| formula | space group | system | method | result |
|---|---|---|---|---|
| InTi4N3 | P63/mmc | neutral N vacancy, site 2a at 0 0 0, N-rich | DFT-r2SCAN | unrelaxed defect formation energy 3.69 eV; change in total magnetization 0.0 Bohr magnetons |
| Ca2MgAs2 | Cmc21 | V_As center, site 4a at 0 0.18 0.75, in the growth that favours it most | r²SCAN+rVV10 with HSE06 band edges | formation energy for E_F in the middle of the band gap 0.87 eV |
| luzonite-type InGa3As4 (210) | - | In (out of InGa) termination above As, half a layer of Ga and As and, on the other side, half a layer of Ga termination above As, Ga (out of InGa) and As | r²SCAN+rVV10 | γ_avg 0.95 J m-2; mean tensile surface stress τ (in-plane average) 0.5 N/m |
| GaAlP2 | P-4m2 | (112) surface, ending in GaAlP2 over GaAlP2 | DFT-r2SCAN | lowest empty surface level below the bottom of the conduction band 0.40 eV; average surface stress (f_xx + f_yy)/2 (positive in tension) 0.6 N/m |